KPt3 [Pm-3m] | r2SCAN | ρ 14.87 g/cm3 | energy of cohesion 4.11 eV per atom | density of states at the Fermi level 0.775 per eV per atom